| Compound | Space group | System | Method | Result |
|---|---|---|---|---|
| cubic CaSiO3 perovskite | Pm-3m | +4.5% biaxial strain in the (110) plane, other dimensions held | DFT-HSE06 | theoretical smallest direct gap 5.262 eV; energy relative to the unstrained cell 63.08 meV/atom; mean in-plane stress, positive in tension 22.30 GPa |
| TaRuNiCu | Pmmm | - | r²SCAN+rVV10 | formation energy -0.2 eV/atom |